| crystal | case | theory | remark | Zr 3d5/2 binding energy (referenced to the vacuum level of the adsorbate-free surface, calibrated to one measured line) [eV] |
|---|---|---|---|---|
| bare monoclinic ZrO2(-111) | surface Zr atom (bonded to 5 O, and to O of the adsorbate; 1.1 Å below the adsorbate-free surface's top heavy atom) beside intact adsorbed EtCOOH, coverage 0.75 per nm² | PBEsol ΔSCF on r²SCAN+rVV10 geometries | its lab check passed, but had no case like this; its calibration, in a metal, may not carry over; at best metastable, as a reacted form is lower; a bond of the surface opens; less sure for a transition metal in a compound | 186.32 |